AuBi (space group Cmcm, No. 63); vdW-DF; density of states within about 0.2 eV of the Fermi energy 0.558 states/eV per atom; mean carrier speed at the Fermi energy 6.562 10⁵ m/s
Cr3N (space group P6322), -4.5% biaxial strain in the (0001) plane; DFT-PBEsol; density of states within about 0.2 eV of the Fermi energy 0.896 states/eV per atom; strain-induced change in total energy 68.89 meV/atom; average in-plane normal stress (+ tensile, − compressive) -26.26 GPa
LaIr2SiAs (space group I4mm, No. 107); r²SCAN+SOC; density of states within about 0.2 eV of the Fermi energy 0.361 states/eV per atom
Sc2ZnIn (space group P4/mmm, No. 123), shear strain of +6.75% between the [100] and [001] directions; hybrid DFT (HSE06); density of states within about 0.2 eV of the Fermi energy 0.506 states/eV per atom; mean carrier speed at the Fermi energy 4.171 10⁵ m/s; strain-induced change in total energy 23.04 meV/atom; shear component of the stress tensor 5.270 GPa
ScGe2 (space group Cmcm, No. 63), +2% (001) biaxial strain, out-of-plane dimension fixed; HSE12s; density of states within about 0.2 eV of the Fermi energy 0.377 states/eV per atom; strain-induced change in total energy 8.722 meV/atom; average in-plane normal stress (+ tensile, − compressive) 3.638 GPa
Na2MoBr6 (space group R-3), -4.5% uniaxial strain along [11-20], other dimensions held; DFT (r2SCAN); density of states within about 0.2 eV of the Fermi energy 0.433 states/eV per atom; spin polarization near the Fermi level 100 %; maximum spin magnetic moment on a single atom 1.693 Bohr magnetons
YPdAl5 (space group P4/mmm, No. 123), constrained to the YNiAl5 lattice; DFT (r2SCAN); density of states within about 0.2 eV of the Fermi energy 0.269 states/eV per atom
Y2PdAl6 (space group P-3m1, No. 164); HISS; density of states within about 0.2 eV of the Fermi energy 0.358 states/eV per atom
BaRu2C2 (space group I4/mmm), on the lattice of BaFe2C2; AM05; density of states within about 0.2 eV of the Fermi energy 0.665 states/eV per atom
MoCu2 (space group R-3m, No. 166); r²SCAN+SOC; density of states within about 0.2 eV of the Fermi energy 0.614 states/eV per atom; mean carrier speed at the Fermi energy 6.107 10⁵ m/s
InSnSb (space group P63mc), +2.4% uniaxial strain along [0001], other dimensions held; r²SCAN+D3(BJ); density of states within about 0.2 eV of the Fermi energy 0.394 states/eV per atom; strain-induced change in total energy 3.136 meV/atom; uniaxial stress (+ tensile, − compressive) 1.371 GPa
W3Mo5 (space group Fmmm, No. 69); BEEF-vdW; density of states within about 0.2 eV of the Fermi energy 0.583 states/eV per atom